Simulation summary

Compound & Symmetry & System & Theory & Remark & Result & experiment \\
\hline
TaMo3Se2S4Te2 & Cm & - & HISS & - & calculated band gap 0.00 eV & - \\
Sr2ZnGa4Al3 & P-4m2 & neutral Al vacancy (5-fold site), 30-atom cell & PBEsol & - & mean density of states in a window of roughly ±0.4 eV centred on E$_{F}$ 0.324 states/eV per atom & - \\
ZrNb3Al2C2 & P3m1 & - & PET-OMAD-S (machine-learned potential) & - & ΔE$_{f}$ -0.61 eV atom⁻¹ & - \\
Ir$_{2}$Pt & No. 164 & (0001) facet, 13.4 Å film & r2SCAN & - & mean distance to the closest neighbouring atom 2.707 Å; z$_{max}$ − z$_{min}$ of the slab's atomic positions 11.10 Å; closest atom–atom distance 2.677 Å & - \\
Rb2NaMnO4 & P21/m & (010) surface, 5.9 Å film & HSE06 & - & magnetic moment per atom 0.25 μ_B/atom & - \\
SrZn$_{2}$Sn$_{2}$ & No. 11 & (100) facet, 14.0 Å film & HSEsol & doubtful & mean density of states in a window of roughly ±0.2 eV centred on E$_{F}$ 0.216 states/eV per atom & - \\
FeIn$_{2}$S$_{4}$ & No. 121 & (101) facet, 14.8 Å film & r2SCAN & - & magnetic moment per atom 0.57 μ_B/atom & - \\
SiS & No. 74 & - & HSE06+D3 & - & length of lattice vector a 3.298 Å; unit cell dimension b 3.932 Å; c-axis lattice parameter 14.98 Å; crystallographic density D$_{x}$ 2.057 g/cm^3; mean distance to the closest neighbouring atom 2.143 Å; average bond length from Si to its 4 closest atoms 2.254 Å & SiS (phase not stated): density 1.853 g/cm³ (288 K) \\
K$_{2}$ZnO$_{2}$ & No. 72 & neutral lithium interstitial defect, 30-atom cell, from the pure elements & r2SCAN+D4 & - & defect formation energy 1.55 eV & - \\
InGa$_{3}$ & No. 139 & (100) facet, 10.2 Å film & PBEsol & doubtful & mean density of states in a window of roughly ±0.2 eV centred on E$_{F}$ 0.432 states/eV per atom & - \\
Pt5NiGeSi2 & I-4m2 & (100) surface, 5.8 Å film & r2SCAN & doubtful: the cell's symmetry or starting geometry may have kept it from a lower structure & mean density of states in a window of roughly ±0.2 eV centred on E$_{F}$ 0.372 states/eV per atom & - \\
Ba$_{2}$InGa$_{3}$Ge$_{4}$ & No. 115 & neutral germanium vacancy (site 3 of 3), 30-atom cell, from the pure elements & r2SCAN & - & defect formation energy 1.06 eV & - \\
Ti$_{4}$Pd$_{4}$Zn & No. 139 & neutral zinc-on-titanium antisite defect, 27-atom cell, from the pure elements & HSE06 & doubtful: it includes the strain energy of another functional's geometry & defect formation energy -0.10 eV & - \\
Nb$_{6}$MnAl & No. 200 & cobalt-on-manganese substitution, 1 in 4 & SOGGA & - & mean density of states in a window of roughly ±0.4 eV centred on E$_{F}$ 0.801 states/eV per atom & - \\
MnSnSe$_{4}$ & - & neutral selenium-on-tin antisite defect in a sheet, 36-atom cell, from the pure elements & r2SCAN & - & defect formation energy 1.70 eV & - \\
Ti2TaMoAl8 & Pmm2 & Zn substituting for Al (site 3 of 8), 1 in 16 & PET-OMat-S (machine-learned potential) & - & energy of substitution 0.27 eV & - \\
FrScSe2 & P63/mmc & P substituting for Se, 1 in 16 & mTASK & - & total spin magnetic moment of the cell 1 μB; largest single-site spin moment (m$_{max}$) 0.329 μB & - \\
Pt$_{4}$Ag$_{5}$ & No. 139 & copper-on-platinum substitution, 1 in 12 & r2SCAN+SOC & - & mean density of states in a window of roughly ±0.4 eV centred on E$_{F}$ 0.540 states/eV per atom & - \\
Ni$_{3}$Sn & No. 194 & (10$\bar{1}$0) facet, 4.5 Å film & HSE06 & doubtful: it includes the strain energy of another functional's geometry & γ$_{surf}$ 1.52 J/m² & - \\
AgSbSe & No. 62 & - & mBJ & - & photon energy at which the absorption coefficient reaches 10 μm⁻¹ 1.549 eV; reflectance at 589 nm 33.58 %; refractive index at a wavelength of 589 nm 3.468; k at 589 nm 0.961; refractive index at a wavelength of 193 nm 1.823; k at 193 nm 1.747 & - \\
Mg$_{2}$Cd$_{3}$S$_{4}$Se & No. 44 & - & r2SCAN & - & ΔE$_{f}$ -1.13 eV atom⁻¹ & - \\
MgHf$_{2}$Ir$_{3}$ & No. 123 & (110) facet, 4.4 Å film & r2SCAN & - & calculated band gap 0.00 eV & - \\
pyrite-type PdN$_{2}$ & - & arsenic-on-nitrogen substitution, 1 in 32 & MACE-MPA-0 (machine-learned potential) & - & energy of substitution 0.08 eV & - \\
Hf$_{4}$PtPd & No. 123 & titanium-on-hafnium substitution (next to 9 Hf, 1 Pd and 4 Pt), 2.78% Ti & PBEsol & - & mean density of states in a window of roughly ±0.4 eV centred on E$_{F}$ 0.601 states/eV per atom & - \\